Computed values

Task: estimate the r2SCAN meta-GGA result for a Zn atom (bonded to 4 O; 3.36 Å from the defect) at an O vacancy holding one H (charge +1; as H on metal; the missing O was bonded to 1 Ga and 2 Zn; nearest metals Ga at 1.7 Å, Zn at 2.0 Å, Zn at 2.1 Å, Ga at 3.0 Å and Zn at 3.4 Å) in amorphous GaZnO_x (Ga/Zn = 1/2) (remark: not checked against measurements; a learned potential made the glass; without the cell's charged background, about 0.2 eV higher per unit of positive charge; with the core hole its sign may differ).
Answer: Zn 1s binding energy shift in the initial-state approximation, relative to the Zn mean in the pristine film 0.10 eV and change in the atom's initial-state Zn 1s binding energy on introducing the defect 0.02 eV